Q: What does r2SCAN+rVV10 and r2SCAN give for Ba2SiTe2S2 (P21/m)?
A: The strongest infrared line is 381 cm-1, the strongest infrared line's intensity is 457 km/mol, the total infrared intensity is 1880 km/mol and the highest polar longitudinal frequency is 527 cm-1.

Q: What does r2SCAN + spin-orbit coupling give for p-type carriers in Cu2ZnSiTe2S2 (C2) (remark: The undoped crystal's own electrons and holes change the coefficient by 10 μV/K or more up to 10¹⁸ per cm³ at 900 K, and the second set's often at heavier doping and lower temperature too. Those values hang on the gap, and on giving electrons and holes the same relaxation time. r2SCAN usually makes a gap too narrow. HSE06 gives these bands a gap of 1.66 eV)?
A: The highest power factor over relaxation time (with a coefficient of at least 100 microvolt per K, 300 K) is 17 ×10¹⁰ W/(m K² s).

Q: What does r2SCAN + spin-orbit coupling give for ZrGeTe3Se (Cmc2_1) (remark: The undoped crystal's own electrons and holes change the coefficient by 10 μV/K or more up to 10¹⁸ per cm³ at 600 K and up to 10¹⁹ at 900 K, and the second set's often at heavier doping and lower temperature too. Those values hang on the gap, and on giving electrons and holes the same relaxation time. r2SCAN usually makes a gap too narrow. HSE06 gives these bands a gap of 0.84 eV)?
A: The undoped carriers of each sign (300 K) is 3.3e+14 per cm³, the undoped carriers of each sign (600 K) is 2.7e+17 per cm³ and the undoped carriers of each sign (900 K) is 3.7e+18 per cm³.

Task: estimate the r2SCAN+rVV10 result for K2NaInP2 (Ibam) (absolute temperature 300 K).
Answer: lattice thermal conductivity (a) 2.1 W/(m K), lattice thermal conductivity (b) 1.6 W/(m K) and lattice thermal conductivity (c) 2.6 W/(m K)

Task: estimate the r2SCAN result for B3 BeSe.
Answer: mean static permittivity 7.5, mean polar phonon 71 meV and mean phonon 40 meV

Q: What does HSE06 + spin-orbit coupling give for mobile electrons in SrY2O4 (Cmcm)?
A: The Seebeck coefficient at 300 K (doping 1e+18 per cm³) is -458 μV/K, the Seebeck coefficient at 300 K (doping 1e+19 per cm³) is -264 μV/K, the Seebeck coefficient at 300 K (doping 1e+20 per cm³) is -100 μV/K and the Seebeck coefficient at 300 K (doping 1e+21 per cm³) is -24 μV/K.

Task: estimate the r2SCAN result for MgBe2S3 (Cc).
Answer: largest longitudinal e 0.12 C/m², largest longitudinal d 1.3 pC/N, largest shear d 2.2 pC/N, size of hydrostatic d 0.5 pC/N, largest longitudinal g 19.6 mV m/N and largest thickness coupling k2 0.2 %

Q: What does r2SCAN+rVV10 give for BaMg2Sb2 (P-3m1) (absolute temperature 600 K)?
A: The lattice thermal conductivity within one 100 nm grain (a) is 2.6 W/(m K), the lattice thermal conductivity within one 100 nm grain (b) is 2.6 W/(m K) and the lattice thermal conductivity within one 100 nm grain (c) is 2.4 W/(m K).

Task: estimate the r2SCAN result for phosgenite-type Pb2(CO3)Br2.
Answer: isochoric specific heat at 298 K 0.247 J/(g K)

Task: estimate the r2SCAN+U result for Li2VO(SO4)2 (I4cm).
Answer: highest phonon frequency 1350 cm-1, highest longitudinal phonon frequency at gamma 1341 cm-1, mean phonon frequency 505 cm-1, Debye temperature of the mean phonon frequency 969 K, widest phonon gap 243 cm-1 and zero point energy 93.9 meV/atom

Task: estimate the r2SCAN+U result for CoP2O6 (C2/c).
Answer: rms displacement along one axis at 298 K (Co) 0.076 Å, rms displacement along one axis at 298 K (P) 0.070 Å and rms displacement along one axis at 298 K (O) 0.094 Å

Q: What does r2SCAN give for ordered Ga0.5Al0.5N (Pmc2_1)?
A: The rms displacement along one axis at 298 K (Ga) is 0.056 Å, the rms displacement along one axis at 298 K (Al) is 0.056 Å and the rms displacement along one axis at 298 K (N) is 0.060 Å.

Task: estimate the r2SCAN result for BaPr2ZnS5 (I4/mcm).
Answer: highest mode slope 6.3 cm-1/GPa, highest mode Gruneisen parameter 1.10, least Gruneisen parameter of modes from 50 cm-1 0.67 and bulk modulus 66 GPa

Task: estimate the r2SCAN result for CuMo2SbO8 (C2/c) (at 300 K).
Answer: lattice thermal conductivity (a) 1.4 W/(m K), lattice thermal conductivity (b) 1.8 W/(m K) and lattice thermal conductivity (c) 2.4 W/(m K)

Task: estimate the r2SCAN+U result for Y2NiCoO6 (P2_1/c) (absolute temperature 600 K).
Answer: frequency below which heat is carried in 100 nm grains (50%) 89 cm-1 and frequency below which heat is carried in 100 nm grains (90%) 282 cm-1

Task: estimate the r2SCAN result for Tm2O2(CN2) (P-3m1) (at 300 K).
Answer: frequency below which heat is carried (50%) 74 cm-1 and frequency below which heat is carried (90%) 168 cm-1

Task: estimate the HSE06 result for K3PdHS2O6Cl2 (Cmc2_1).
Answer: electronic permittivity 2.62, refractive index 1.62, birefringence 0.118, reflectance below the gap 0.056 and electronic polarisability 23.1 Å³ per formula unit

Q: What does r2SCAN + spin-orbit coupling give for p-type carriers in Bi6O8S (R-3)?
A: The Seebeck coefficient at 300 K (doping 1e+18 per cm³) is 682 μV/K, the Seebeck coefficient at 300 K (doping 1e+19 per cm³) is 485 μV/K, the Seebeck coefficient at 300 K (doping 1e+20 per cm³) is 294 μV/K and the Seebeck coefficient at 300 K (doping 1e+21 per cm³) is 127 μV/K.

Q: What does r2SCAN+rVV10 give for Sr2Ca2BiSbO (I4mm) (absolute temperature 600 K)?
A: The median speed (heat carriers along the worst direction) is 2.1 km/s and the median lifetime (heat carriers along the worst direction) is 21 ps.

Task: estimate the r2SCAN result for LuCoGa5 (P4/mmm).
Answer: highest mode slope 5.0 cm-1/GPa, highest mode Gruneisen parameter 1.91, least Gruneisen parameter of modes from 50 cm-1 1.1 and bulk modulus 101 GPa

Q: What does HSE06 + spin-orbit coupling give for holes in ZnAl2Se2S2 (C2)?
A: The Seebeck coefficient at 600 K (doping 1e+18 per cm³) is 718 μV/K, the Seebeck coefficient at 600 K (doping 1e+19 per cm³) is 520 μV/K, the Seebeck coefficient at 600 K (doping 1e+20 per cm³) is 323 μV/K and the Seebeck coefficient at 600 K (doping 1e+21 per cm³) is 131 μV/K.

Task: estimate the r2SCAN result for wurtz-kesterite Li2ZnGeSe4 (remark: without LO-TO splitting).
Answer: top optical phonon 361 cm⁻¹

Q: What does r2SCAN give for BaZr2O5 (C2/m) (at 300 K)?
A: The frequency below which heat is carried (50%) is 75 cm-1 and the frequency below which heat is carried (90%) is 418 cm-1.

Q: What does r2SCAN+U give for BaMoF5 (C2/c)?
A: The highest phonon frequency is 594 cm-1 and the highest longitudinal phonon frequency at gamma is 594 cm-1.

Task: estimate the r2SCAN result for TiGe2O6 (C2/c).
Answer: electronic permittivity 3.71, ionic permittivity 6.92, refractive index 1.93, birefringence 0.096, reflectance below the gap 0.100 and electronic polarisability 13.1 Å³ per formula unit

Task: estimate the r2SCAN + spin-orbit coupling result for AgInTeSe (Cc) (remark: The undoped crystal's own electrons and holes change the coefficient by 10 μV/K or more up to 10¹⁸ per cm³ at 600 K and up to 10¹⁹ at 900 K, and the second set's often at heavier doping and lower temperature too. Those values, of which some even have their sign reversed, hang on the gap, and on giving electrons and holes the same relaxation time. r2SCAN usually makes a gap too narrow. HSE06 gives these bands a gap of 0.81 eV).
Answer: undoped Seebeck coefficient with scattering by density of states (300 K) -644 μV/K, undoped Seebeck coefficient with scattering by density of states (600 K) -314 μV/K and undoped Seebeck coefficient with scattering by density of states (900 K) -202 μV/K

Q: What does r2SCAN give for CuAsO3 (R-3) (remark: has imaginary modes; may be too low, without LO-TO splitting)?
A: The highest phonon frequency is 674 cm-1.

Q: What does r2SCAN give for BaAu2(SO4)4 (C2/m) (absolute temperature 600 K)?
A: The median speed (heat carriers along the worst direction) is 0.88 km/s and the median lifetime (heat carriers along the worst direction) is 2.9 ps.

Q: What does r2SCAN give for Sr(BH4)2 (Pbcn)?
A: The strongest infrared line is 2391 cm-1, the strongest infrared line's intensity is 649 km/mol, the total infrared intensity is 3565 km/mol and the highest polar longitudinal frequency is 2450 cm-1.

Task: estimate the r2SCAN+rVV10 result for antiperovskite Sr3BiN.
Answer: highest mode slope 7.6 cm-1/GPa, highest mode Gruneisen parameter 1.56, least Gruneisen parameter of modes from 50 cm-1 0.4 and bulk modulus 49 GPa

Q: What does r2SCAN+U give for BaNiCr2O8 (R-3)?
A: The isochoric specific heat at 298 K is 0.510 J/(g K).

Task: estimate the r2SCAN result for SmPO4 (P6422).
Answer: largest shear thickness coupling k2 0.0 %, largest clamped film e31f 0.04 C/m² and largest harvesting figure 0.03 GPa